Calculated properties

compound & case & theory & remark & result \\
\hline
In-Ga-Zn oxide (amorphous, 1:3:2 metal atomic ratio) & Ga atom (neighbours O at 1.83, 1.85 and 1.91 Å; H at 1.62 Å; nearest metal Ga at 2.86 Å; 1.62 Å from the defect) at an O vacancy holding one H (charge 0; as H on metal; the missing O was bonded to 1 In and 3 Ga; nearest metals Ga at 1.7 Å, In at 2.2 Å, Ga at 2.3 Å, Ga at 2.4 Å and Ga at 3.0 Å) & r2SCAN & a learned potential made the glass; this form is never the stable one in HSE06 & net s spin on the atom (in its PAW sphere) 0.011 electrons; net p spin on the atom (in its PAW sphere) 0.024 electrons; net d spin on the atom (in its PAW sphere) 0.004 electrons \\
bare Ru(0001) following fluorine adsorption, 4.0 × 10¹⁴ cm⁻² F added & removal of one surface atom as Ru(g), A = 0.76 nm² per surface cell & r2SCAN+rVV10 & not checked against measurements; an upper bound & removal energy (at the easiest site found, with any ligands taken from the surface) 7.80 eV \\
amorphous InGaZnO$_{4}$ with a low mass density of 5.53 g cm⁻³ & Zn atom (with a share of the trapped electrons; neighbours O at 2.00, 2.07 and 2.21 Å; nearest metal Zn at 2.49 Å; 4.1 Å from the defect) at interstitial H (charge -1; as a hydroxyl; nearest metals Ga at 2.4 Å, Zn at 2.5 Å, Zn at 2.5 Å, Zn at 2.9 Å and Ga at 3.1 Å) & HSE06 ΔSCF on r2SCAN geometries & not checked against measurements; a learned potential made the glass; it may ionize in a larger cell; metals trap two of the electrons, and in HSE06 such forms are almost never as stable as charge +1; includes a lasting rearrangement of the glass; without the cell's charged background, about 0.2 eV higher per unit of positive charge & core-level Zn 2p binding-energy shift (relative to its element's mean in the defect-free film) -0.17 eV \\
gaseous RuF5 & 10 Pa in 100 Pa N$_{2}$ & unimolecular rate theory on r2SCAN-D4//PBE0-D3(BJ) & the same calculation in ωB97M-V missed its lab check on main-group rates; the vapour is mostly oligomers, which may decompose faster; faster routes may be missing & log10 of an upper bound on the total one-step unimolecular decomposition rate by way of monomers in s⁻¹ (100 °C) -30.4; log10 of an upper bound on the total one-step unimolecular decomposition rate by way of monomers in s⁻¹ (200 °C) -18.8; log10 of an upper bound on the total one-step unimolecular decomposition rate by way of monomers in s⁻¹ (300 °C) -11.4; log10 of an upper bound on the total one-step unimolecular decomposition rate by way of monomers in s⁻¹ (400 °C) -6.5; temperature at which an upper bound on the total one-step unimolecular decomposition rate by way of monomers reaches 0.01 s⁻¹ 590 °C \\